Simulation summary

crystal & case & method & remark & result \\
\hline
bare monoclinic HfO2(-111) & reaction BCl3 → BCl2* + Cl* (dissociative adsorption), 1.31 nm² cell & transition-state theory on RPBE//r²SCAN+rVV10 & r2SCAN+rVV10 missed its lab check on barriers & log10 of the rate constant of crossing the barrier in s⁻¹ (from the adsorbed state, 100 °C) 11.6; log10 of the rate constant of crossing the barrier in s⁻¹ (from the adsorbed state, 200 °C) 11.9; log10 of the rate constant of crossing the barrier in s⁻¹ (from the adsorbed state, 300 °C) 12.1; log10 of the rate constant of crossing the barrier in s⁻¹ (from the adsorbed state, 400 °C) 12.2 \\
bare (010) face of beta-phase Ga$_{2}$O$_{3}$ & ligand transfer O* + BF3 → O-BF2* + F*, which hands F to a top Ga atom (originally bonded to 3 O), 1.37 nm² surface cell & transition-state theory on RPBE//r²SCAN+rVV10 & not checked against measurements; the surface is metastable, as it has a lower form & log10 of the rate constant of crossing the barrier in s⁻¹ (from the adsorbed state, 150 °C) 11.6; log10 of the rate constant of crossing the barrier in s⁻¹ (from the adsorbed state, 250 °C) 11.9; log10 of the rate constant of crossing the barrier in s⁻¹ (from the adsorbed state, 350 °C) 12.1 \\
β-Si$_{3}$N$_{4}$(0001) terminated with 6.0 NH$_{2}$ and 6.0 NH groups per nm² & reaction N-H* + Si2H6 → N-SiH2(SiH3)* + H2 (first ligand exchange), 1.50 nm² supercell & transition-state theory on HSE06-D3(BJ)//r²SCAN+rVV10 & r2SCAN+rVV10 missed its lab check on barriers & log10 of the rate constant of crossing the barrier in s⁻¹ (from the adsorbed state, 300 °C) 0.8; log10 of the rate constant of crossing the barrier in s⁻¹ (from the adsorbed state, 400 °C) 2.4 \\
otherwise clean Si(001)-(2×1) with one subsurface P atom directly below the reaction site & reaction SiH2Cl* → SiH2* + Cl* (decomposition of an adsorbed fragment; the group's Cl moves to a surface Si atom that is three or more bonds from its site, and its Si atom bonds to a surface Si atom that is two bonds from its site) at the two atoms of one dimer (Si-SiH2Cl and Si-Cl), 2.36 nm² surface cell & transition-state theory on HSE06-D3(BJ)//r²SCAN+rVV10 & r2SCAN+rVV10 missed its lab check on barriers; the reference surface relaxed to a lower form & log10 of the rate constant of crossing the barrier in s⁻¹ (from the start of the path, 400 °C) 10.2; log10 of the rate constant of crossing the barrier in s⁻¹ (from the start of the path, 600 °C) 10.6; log10 of the rate constant of crossing the barrier in s⁻¹ (from the start of the path, 800 °C) 10.9; log10 of the rate constant of crossing the barrier in s⁻¹ (from the start of the path, 1000 °C) 11.0 \\
otherwise clean InN(11$\bar{2}$0) surface & reaction OH* → O* + H* (decomposition of an adsorbed fragment; the group's H moves to a surface N atom that is three or more bonds from its site, and its O atom bonds to a surface In atom that is two bonds from its site) at two bonded surface atoms (In-OH and N-H), 1.40 nm² surface cell & transition-state theory on rev-vdW-DF2//r²SCAN+rVV10 & r2SCAN+rVV10 missed its lab check on barriers; the reference surface relaxed to a lower form & log10 of the rate constant of crossing the barrier in s⁻¹ (400 °C) 7.8; log10 of the rate constant of crossing the barrier in s⁻¹ (550 °C) 8.6; log10 of the rate constant of crossing the barrier in s⁻¹ (700 °C) 9.1 \\
clean Rh(111) & reaction SiCl4 → SiCl3* + Cl* (dissociative adsorption), 0.99 nm² surface cell & transition-state theory on rev-vdW-DF2//r²SCAN+rVV10 & r2SCAN+rVV10 missed its lab check on barriers; its electronic state is in doubt; r2SCAN+rVV10's magnetism here may be an artefact & log10 of the rate constant of crossing the barrier in s⁻¹ (from the adsorbed state, 300 °C) 9.7; log10 of the rate constant of crossing the barrier in s⁻¹ (from the adsorbed state, 400 °C) 10.1 \\
SiO$_{2}$(101) (α-cristobalite, 4.9 single silanols/nm²) & reaction O-Hf(OiPr)3* → O-Hf(OH)(OiPr)2* + MeCH=CH2 (alkene elimination; following O-H* + Hf(OiPr)4 → O-Hf(OiPr)3* + iPrOH; the grafted Hf is bonded to one O and one OH of the surface), 1.63 nm² supercell & transition-state theory on rev-vdW-DF2//r²SCAN+rVV10 & not checked against measurements & log10 of the rate constant of crossing the barrier in s⁻¹ (100 °C) -6.1; log10 of the rate constant of crossing the barrier in s⁻¹ (200 °C) -2.2; log10 of the rate constant of crossing the barrier in s⁻¹ (300 °C) 0.4; log10 of the rate constant of crossing the barrier in s⁻¹ (400 °C) 2.3 \\
Si(100) (2×1) surface with two H per dimer, one on each dimer atom & reaction Si-H* + V(NMe2)4 → Si-V(NMe2)3* + HNMe2 (ligand exchange on a hydrogen-ended surface), 1.18 nm² surface cell & transition-state theory on r²SCAN+rVV10 & not checked against measurements; a lower path may exist & log10 of the rate constant of crossing the barrier in s⁻¹ (from the adsorbed state, 100 °C) 2.5; log10 of the rate constant of crossing the barrier in s⁻¹ (from the adsorbed state, 200 °C) 4.6; log10 of the rate constant of crossing the barrier in s⁻¹ (from the adsorbed state, 300 °C) 6.0; log10 of the rate constant of crossing the barrier in s⁻¹ (from the adsorbed state, 400 °C) 7.0 \\